Experiment gives Ga2O3 (C2/m) a refractive index of 1.93 and an electronic permittivity of 3.72 (square of refractive index). δ-gallia was studied in r2SCAN shifted to the HSE06 gap, where its zero-frequency electronic refractive index equals 1.90, its electronic part of the relative permittivity (εel) equals 3.63, its real refractive index (589 nm) equals 1.93, its V-number equals 47, its photon energy hν at the 1 per micron onset of direct absorption equals 4.88 eV and its calculated E_onset − Eg equals 0.55 eV.
Within r2SCAN+rVV10 shifted to the HSE06 gap, NH4AgMoS4 (I-4) is found to have an ordinary-ray index of refraction at a wavelength of 589 nm of 3.11 and a refractive index along the c axis at 589 nm of 3.09.
La4AuGeN (Cmcm) was studied in r2SCAN meta-GGA, where its ρ × λ (worst axis) equals 310 ×10⁻¹⁶ Ω m².
Within r2SCAN meta-GGA, Rb2Cu3HgF12 (C2/m) is found to have a formation enthalpy of -2.06 eV per atom.
Within r2SCAN meta-GGA, hexagonal FeCo₆Ga (P6̄m2) is found to have a density of states at the Fermi energy of 0.89 per eV per atom.
orthorhombic YNbRh₂Sb₂ (Pmn2₁) was studied in r2SCAN shifted to the HSE06 gap, where its zero-frequency electronic refractive index equals 3.99, its electronic part of the relative permittivity (εel) equals 15.9, its real refractive index (589 nm) equals 5.64, its optical birefringence (λ → ∞) equals 0.027, its optical anisotropy Δn (589 nm) equals 0.179 and its photon energy hν at the 1 per micron onset of direct absorption equals 1.76 eV.
Within r2SCAN+rVV10, In2Sn5Bi2 (C2/m) is found to have a reflectance at 450 nm of 82 %, a reflectance at 550 nm of 80 %, a reflectance at 633 nm of 80 % and a reflectance at 650 nm of 79 %.
Within HSE06 hybrid DFT, triclinic C₁₀H₉NO₂Se (P1̄) is found to have a calculated bandgap energy of 3.28 eV.
cubic Fr₃CrF₆ (Fm3̄m) was studied in HSE06 hybrid DFT, where its calculated bandgap energy equals 5.60 eV.
orthorhombic BaCu₂Ga₂Al (Cmcm) was studied in r2SCAN meta-GGA, where its ρ × λ (worst axis) equals 55.9 ×10⁻¹⁶ Ω m².
Within r2SCAN meta-GGA, orthorhombic AgCrTiSe₄ (Ima2) is found to have a number of 4p electrons per selenium atom in filled states of 4.7 and a barycentre of the filled part of the Se 4p band referenced to the valence band edge Ev of -3.20 eV.
Within r2SCAN+rVV10, monoclinic Ag₂Sn₃Se₈ (C2/m) is found to have a volume per atom of 25.6 Å³/atom.
monoclinic La₂FeCoGe₂C (Cm) was studied in r2SCAN meta-GGA, where its La 5d PDOS at EF (states/eV/La atom) equals 0.33, its La 4f PDOS at EF (states/eV/La atom) equals 0.052, its Fe 3d PDOS at EF (states/eV/Fe atom) equals 0.45, its Co 3d PDOS at EF (states/eV/Co atom) equals 0.45, its Ge 4s PDOS at EF (states/eV/Ge atom) equals 0.014 and its Ge 4p PDOS at EF (states/eV/Ge atom) equals 0.19.
Within r2SCAN+rVV10, triclinic C₁₃H₁₂AlCl₃N₂ (P1̄) is found to have an effective mass of electrons of 5.20 m0.
Within r2SCAN+rVV10, monoclinic NaOsBr₆ (C2/c) is found to have a distance to the convex hull of 12 meV per atom, an atomization energy per atom of 2.93 eV per atom, a crystal density of 5.06 g/cm³ and a formation energy E_f calculated with spin–orbit coupling (SOC) of -0.600 eV per atom.
Ba3NiRu2O9 (P63/mmc) was studied in r2SCAN+U, where its bulk elastic modulus equals 122 GPa.
Within r2SCAN+U shifted to the HSE06 gap, monoclinic Cs₂Fe(CO₃)₂ (C2/m) is found to have a n(589 nm, E ⊥ ab) of 1.62, a n (E ∥ a, λ = 589 nm) of 1.77 and a nb(589 nm) of 1.78.
Within r2SCAN+rVV10, monoclinic KCrO₃(IO₃) (P2₁/c) is found to have a magnitude of the Cr quadrupole coupling constant of 16.3 MHz, a max. NQR freq. (Cr) of 8.20 MHz, a principal EFG component Vzz at the I site of -58.8 ×10²¹ V/m², a η of the EFG at I of 0.53, a magnitude of the I quadrupole coupling constant of 979 MHz and a max. NQR freq. (I) of 280 MHz.
monoclinic Sr₄PtN (C2/c) was studied in r2SCAN meta-GGA, where its calculated fundamental gap including spin–orbit effects equals 0.00 eV.
rhombohedral Ag₈BiTe₆ (R3̄) was studied in r2SCAN+rVV10, where its plasma energy equals 1.82 eV, its RMS Fermi velocity equals 2.65 ×10⁵ m/s, its ρ·λ equals 41.7 ×10⁻¹⁶ Ω m², its minimum plasma frequency equals 1.04 eV, its ħω_p (max) equals 2.11 eV and its ρλ product along the best axis equals 32.2 ×10⁻¹⁶ Ω m².
Within r2SCAN+U, Sr2InPuO6 (P21/c) is found to have a number of 5f electrons per plutonium atom in filled states of 4.6, a barycentre of the filled part of the Pu 5f band referenced to the valence band edge Ev of -1.61 eV, a number of 2p electrons per oxygen atom in filled states of 4.9 and a barycentre of the filled part of the O 2p band referenced to the valence band edge Ev of -2.14 eV.
Within r2SCAN+rVV10, monoclinic C₁₀H₁₆Cl₂N₂O₄ (P2₁/c) is found to have a magnitude of the Cl quadrupole coupling constant of 68.0 MHz and a max. NQR freq. (Cl) of 34.1 MHz.
Ba2Ni2Ga (R-3m) was studied in r2SCAN+rVV10, where its absorptive part of the interband relative permittivity at 0.5 eV equals 31, its absorptive part of the interband relative permittivity at 0.75 eV equals 19, its absorptive part of the interband relative permittivity at 1 eV equals 14, its absorptive part of the interband relative permittivity at 1.25 eV equals 14, its absorptive part of the interband relative permittivity at 1.5 eV equals 15 and its absorptive part of the interband relative permittivity at 2 eV equals 12.
Within r2SCAN meta-GGA, orthorhombic EuAuSn (Imm2) is found to have a density of states at the Fermi energy of 0.50 per eV per atom.